Compound & System & Method & Remark & Segregation energy at the most stable site, relative to a substitutional site in bulk Cu (negative = favorable segregation) [eV] \\
\hline
grain-boundary Ru in fcc Cu (Σ27 symmetric tilt, (115) plane, [1-10] axis) & one solute per 1.00 nm² of boundary area & RPBE & the same calculation in r2SCAN missed its lab check & -0.09 \\